With r²SCAN ΔSCF on r²SCAN+rVV10 geometries, we obtain for a surface As atom (bonded to Ga and 2 In, and to Si of the adsorbate; 0.4 Å below the adsorbate-free surface's top heavy atom) beside reacted SiH2I2 (split into H2ISi (on As) and I (on In)) on clean In0.5Ga0.5As(110) surface (surface concentration Γ = 0.69 nm⁻²) (remark: its lab check passed, but had no case like this; the alloy is an ordered stand-in; its calibration, in a metal, may not carry over; other products may be lower) an As 3d5/2 BE (vs. E_vac of the adsorbate-free surface, one-point calibration to experiment) of 46.00 eV.